According to r²SCAN, MoRh<sub>2</sub> (space group Pnma) has a shear modulus of 143 GPa and a Young's modulus of 368 GPa.